crystal; case; method; remark; result
InGaZnO4 (amorphous, surface OH: 6.9 nm⁻²); "band of the Ga-F stretch of F bonded to Ga and W (mixed with the W-O stretch of OH bonded to Ga and W; one mode per cell) at the reacting site before the step O-WF5* + H2O → O-WF4(OH)* + HF (earlier: WF6 binds at O-H and loses F as HF), cell covering 1.2 square nanometres"; r2SCAN+rVV10; "not checked against measurements; one small patch, and a learned potential made the glass"; per-cell infrared absorption intensity for light polarized normal to the surface 14 km/mol
diamond(111) fully terminated by H, one H per top-layer C atom; ordered monolayer of the alkene C12H7F17 (C-H* + R-CH=CH2 → C-CH2CH2R*, R = 1H,1H,2H,2H-perfluorodecyl), packing density 3.04 molecules/nm², 1 per supercell; optB88-vdW on rev-vdW-DF2 geometries; "this kind of calculation missed its lab check; such changes were mostly too negative"; surface-dipole contribution to the work function change on coating (vacuum-level step, no band bending) 0.55 eV